{"formula": "Ba₈PdAu₂", "sg": "C2/m", "xc": "DFT (r2SCAN)", "occupation n_5p per Ba atom": 6.0, "band center ε_5p − EF of occupied Ba states [eV]": -14.62, "occupation n_4d per Pd atom": 9.7, "band center ε_4d − EF of occupied Pd states [eV]": -3.10, "occupation n_5d per Au atom": 9.8, "band center ε_5d − EF of occupied Au states [eV]": -4.74}
{"formula": "RbHgAuSe₂", "sg": "P2/c", "xc": "r2SCAN+rVV10", "occupation n_4p per Rb atom": 6.0, "occupied Rb 4p band center relative to the valence band maximum [eV]": -11.31, "occupation n_5d per Hg atom": 10, "occupied Hg 5d band center relative to the valence band maximum [eV]": -6.81, "occupation n_5d per Au atom": 9.6, "occupied Au 5d band center relative to the valence band maximum [eV]": -3.39}
{"formula": "K₂HfGe₂O₇", "sg": "C2/c", "xc": "DFT (r2SCAN)", "occupation n_3p per K atom": 6.0, "occupied K 3p band center relative to the valence band maximum [eV]": -11.29, "occupation n_5d per Hf atom": 1.7, "occupied Hf 5d band center relative to the valence band maximum [eV]": -2.75, "occupation n_4s per Ge atom": 0.5, "occupied Ge 4s band center relative to the valence band maximum [eV]": -6.69}
{"formula": "DyRh₂B₂C", "sg": "I4/mmm", "xc": "DFT (r2SCAN)", "occupation n_2p per C atom": 3.4, "band center ε_2p − EF of occupied C states [eV]": -4.33}
{"formula": "hexagonal indium zinc sulfide", "sg": "P3̄m1", "xc": "r2SCAN+rVV10", "occupation n_3d per Zn atom": 10, "occupied Zn 3d band center relative to the valence band maximum [eV]": -6.02, "occupation n_5s per In atom": 0.9, "occupied In 5s band center relative to the valence band maximum [eV]": -6.86, "occupation n_5p per In atom": 1.5, "occupation n_3p per S atom": 4.8}
{"formula": "LiRa₄Bi₃O₁₂", "sg": "Im3̄m", "xc": "DFT (r2SCAN)", "occupation n_6s per Bi atom": 1.0, "occupied Bi 6s band center relative to the valence band maximum [eV]": -8.45, "occupation n_6p per Bi atom": 1.1, "occupied Bi 6p band center relative to the valence band maximum [eV]": -3.67, "occupation n_2p per O atom": 5.1, "occupied O 2p band center relative to the valence band maximum [eV]": -1.39}
{"formula": "Sn4AsSe3", "sg": "I4/mmm", "xc": "r2SCAN+rVV10", "occupation n_5s per Sn atom": 1.8, "band center ε_5s − EF of occupied Sn states [eV]": -6.23, "occupation n_5p per Sn atom": 1.9, "occupation n_4s per As atom": 1.7, "band center ε_4s − EF of occupied As states [eV]": -10.78, "occupation n_4p per As atom": 3.6}
{"formula": "Ni₁₄AlSi", "sg": "P4/mmm", "xc": "DFT (r2SCAN)", "occupation n_3d per Ni atom": 8.8, "band center ε_3d − EF of occupied Ni states [eV]": -2.31, "occupation n_3p per Al atom": 2.5, "band center ε_3p − EF of occupied Al states [eV]": -4.50, "occupation n_3p per Si atom": 3.1, "band center ε_3p − EF of occupied Si states [eV]": -5.09}
{"formula": "Hf₂Ti₅In₅", "sg": "C2/m", "xc": "DFT (r2SCAN)", "occupation n_5p per In atom": 2.4, "band center ε_5p − EF of occupied In states [eV]": -2.80}
{"formula": "PbAcAg₂F₈", "sg": "P1̄", "xc": "DFT (r2SCAN)", "occupation n_4d per Ag atom": 9.6, "band center ε_4d − EF of occupied Ag states [eV]": -1.99, "occupation n_6s per Pb atom": 1.9, "band center ε_6s − EF of occupied Pb states [eV]": -5.12, "occupation n_6p per Pb atom": 0.6, "band center ε_6p − EF of occupied Pb states [eV]": -4.22}
{"formula": "V5MoRh2", "sg": "Amm2", "xc": "DFT (r2SCAN)", "occupation n_3d per V atom": 3.9, "band center ε_3d − EF of occupied V states [eV]": -2.01, "occupation n_4d per Mo atom": 5.5, "band center ε_4d − EF of occupied Mo states [eV]": -2.59, "occupation n_4d per Rh atom": 8.2, "band center ε_4d − EF of occupied Rh states [eV]": -3.78}
{"formula": "Bi₂TiO₅", "sg": "C2/c", "xc": "DFT (r2SCAN)", "occupation n_2p per O atom": 5.0, "occupied O 2p band center relative to the valence band maximum [eV]": -2.52}
{"formula": "Mg₅In₂Sn", "sg": "I4/mmm", "xc": "DFT (r2SCAN)", "occupation n_5s per In atom": 1.4, "band center ε_5s − EF of occupied In states [eV]": -5.55, "occupation n_5p per In atom": 2.9, "band center ε_5p − EF of occupied In states [eV]": -3.11, "occupation n_5s per Sn atom": 1.8, "band center ε_5s − EF of occupied Sn states [eV]": -7.59}
{"formula": "Ba2Zn4InGa3", "sg": "P-4m2", "xc": "DFT (r2SCAN)", "occupation n_5p per Ba atom": 6.0, "band center ε_5p − EF of occupied Ba states [eV]": -13.35, "occupation n_3d per Zn atom": 10, "band center ε_3d − EF of occupied Zn states [eV]": -7.29, "occupation n_5s per In atom": 1.4, "band center ε_5s − EF of occupied In states [eV]": -5.32}
{"formula": "CaPtSi", "sg": "P2₁/c", "xc": "DFT (r2SCAN)", "occupation n_5d per Pt atom": 9.2, "band center ε_5d − EF of occupied Pt states [eV]": -4.07, "occupation n_3p per Si atom": 3.3, "band center ε_3p − EF of occupied Si states [eV]": -3.51}
{"formula": "AgMnPuO₆", "sg": "P3̄1c", "xc": "r2SCAN+U", "occupation n_5f per Pu atom": 4.7, "occupied Pu 5f band center relative to the valence band maximum [eV]": -3.04, "occupation n_2p per O atom": 4.6, "occupied O 2p band center relative to the valence band maximum [eV]": -3.83}